First-principles data

LAK ΔSCF on r²SCAN geometries gives an O atom (bonded to 2 Hf at 2.03 to 2.16 Å and 2 W at 2.17 Å; 1.6 Å into the amorphous HfO2 from the electrode's outer plane) in a stack of amorphous HfO2 film between (110)-oriented tungsten electrodes (remark: atoms' shifts narrowly missed their lab check; one small model of the interface; the stack has a lower, rebuilt form; the shift's zero is unsure by a few tenths of an eV) an O 1s core-electron binding energy shift (ΔCEBE), zeroed at the mean for amorphous HfO2 lying 3 to 5.5 Å from the metal of 0.05 eV.

r²SCAN ΔSCF gives an O atom (neighbours Ga at 1.85 Å (which has 4 O), In at 2.12 Å (5 O), In at 2.15 Å (5 O); 3.6 Å from the defect) at an O vacancy (charge 0; the missing O was bonded to 3 In and 1 Ga; nearest metals Ga at 1.4 Å, In at 1.9 Å, In at 2.2 Å, In at 2.6 Å and Ga at 3.4 Å) in amorphous InGaZnO4 (remark: not checked against measurements; a learned potential made the glass) an O 1s core-level binding energy shift relative to the O average in the defect-free film of -0.16 eV.

r²SCAN ΔSCF on r²SCAN+rVV10 geometries predicts that an O atom (bonded to C, and to 2 Mo of the surface) of intact adsorbed tricarbonyl(2,3-dimethylbutadiene)ruthenium on Mo(110), with half a layer of O in threefold hollows (2×1) (coverage 0.89 per nm²) (remark: not checked against measurements; at best metastable, as a reacted form is lower) has a ΔEB(O 1s) with Φ of the adsorbate-free surface added, referenced to the O site bonded to C in gaseous Ru(2,3-dimethylbutadiene)(CO)3 of -2.81 eV, an initial-state part of the O 1s shift (relative to O bonded to C in gaseous Ru(dmbd)(CO)3, after adding the adsorbate-free surface's work function) of 0.21 eV and a final-state (screening) part of the O 1s shift (relative to O bonded to C in gaseous Ru(dmbd)(CO)3, after adding the adsorbate-free surface's work function) of -3.02 eV.

HSE06 ΔSCF on r²SCAN+rVV10 geometries predicts that an O atom (in a molecule with no bond to the surface; bonded to H and C; accepting 2 H bonds from O, donating an H bond to O) of intact adsorbed MeOH on hydroxylated α-cristobalite SiO2(101) (single silanols, 4.9 OH/nm²) (coverage 0.61 per nm²) (remark: not checked against measurements) has a shift in oxygen 1s binding energy from that of oxygen bonded to hydrogen and carbon in methanol vapour of 0.02 eV.